DFT results

We ran r2SCAN meta-GGA on tetragonal TiZrIn (I4mm) and found that its DOS near EF (about ±0.2 eV) is 0.614 states/eV per atom, its average vF is 3.499 10⁵ m/s, its isotropically averaged Drude plasma energy is 3.409 eV, its intraband plasma energy for polarisation parallel to the basal plane is 4.048 eV, its Drude plasma energy ħω_p along the c axis is 1.446 eV and its orientation-averaged ρλ product is 17.23 10⁻¹⁶ Ω m².

When monoclinic ZrMoS4 (Cm) is calculated with r2SCAN meta-GGA, the DOS near EF (about ±0.2 eV) is 0.542 states/eV per atom.